Calculations on the (101) surface plane of LaZnPO [P4/nmm, No. 129] (7.3 Å film) with r2SCAN+D3(BJ) yield a CBM depth below vacuum of 1.56 eV.
Calculations on the (110) surface plane of pyrite-type SiN₂ (9.4 Å film) with GGA-PBEsol yield a CBM depth below vacuum of 5.00 eV.
With vdW-DF2, we obtain for a two-dimensional crystal of MgGe₂I₆ [C2/m, No. 12] (2 layers) a CBM depth below vacuum of 3.42 eV.
Calculations on a two-dimensional crystal of Au₂BrI [P4₂cm, No. 101] (2 layers) with HISS (remark: doubtful) yield a CBM depth below vacuum of 2.65 eV.
Calculations on the (010) surface plane of Hg₂Zn₃Se₄Te [R3m, No. 160] (8.4 Å film) with rev-vdW-DF2 yield a CBM depth below vacuum of 4.53 eV.
Calculations on the (101̄0) surface plane of β-SrCN₂ [R3̄m, No. 166] (3.4 Å film) with HISS yield a CBM depth below vacuum of 2.28 eV.
Calculations on the (010) surface plane of CdSbO₂Cl [P2₁/m, No. 11] (8.0 Å film) with DFT-LDA yield a CBM depth below vacuum of 3.84 eV.
Calculations on the (010) surface plane of CdZn₄S₂Te₃ [Cm, No. 8] (6.2 Å film) with optPBE-vdW yield a CBM depth below vacuum of 3.90 eV.
With r2SCAN+D3(BJ), we obtain for a two-dimensional crystal of Hf₃ZrS₈ [R3̄m, No. 166] (1 layer) a CBM depth below vacuum of 5.14 eV.
Calculations on the (112̄0) surface plane of Ca₂AuO₂Br [R3̄m, No. 166] (3.8 Å film) with HSE yield a CBM depth below vacuum of 1.62 eV.
With HSE06+D3(BJ), we obtain for a two-dimensional crystal of TaMoSe₃Te [Cm, No. 8] (1 layer) a CBM depth below vacuum of 5.04 eV.
With HISS, we obtain for the (110) surface of Ca2MgPAs [Cmc21] (12.2 Å film) a CBM depth below vacuum of 1.96 eV.